## In6TeO12 (space group R-3, rhombohedral), S on the O site (SO) (2-fold site), dopant: S, 4.17%
PBEsol results
median optical transition energy: 7.181 eV

## niobium cobalt germanide (NbCoGe) (space group Pnma, orthorhombic), (100) slab, 9.4 Å thick film
HSE03 results
electronic density of states near the Fermi level (within about 0.2 eV): 0.252 states/eV per atom

## scandium zinc nitride (Sc3ZnN) (space group Cmcm, orthorhombic)
PBEsol results
electronic density of states near the Fermi level (within about 0.2 eV): 0.961 states/eV per atom
Voigt–Reuss–Hill shear modulus: 54.59 GPa
isotropic Young's modulus in the Voigt–Reuss–Hill (VRH) scheme: 137.9 GPa
ν_VRH: 0.263
v_L (polycrystal): 6.277 km s⁻¹
v_t (polycrystal): 3.560 km s⁻¹

## vanadium silicide (V7Si) (space group I4/mmm, tetragonal)
HSE06 results
remark: doubtful: it includes the strain energy of another functional's geometry
ΔE_f: -0.25 eV/atom

## IrNi3Se8, neutral Ir-on-Ni antisite in a sheet, 36-atom cell
HSE06 results
electronic density of states near the Fermi level (within about 0.4 eV): 0.336 states/eV per atom

## indium gallium aluminum phosphide (InGaAl2P4) (space group I-42m, tetragonal), neutral P vacancy defect (VP), 40-atom supercell, elemental reference states
AM05 results
remark: doubtful: it includes the strain energy of another functional's geometry
energy of formation: 3.59 eV

## SrCaS2O8 (space group P-3m1, trigonal)
PBE0 results
calculated largest E_g near the Fermi energy: 7.914 eV
calculated highest occupied to lowest unoccupied eigenvalue gap: 7.914 eV

## wurtz-stannite MgCu2SiS4, Mo on the Mg site (MoMg), 1/4 substitution
LDA+U results
total magnetization of the cell: 2.002 μ_B
maximum site-projected spin moment: 1.336 μ_B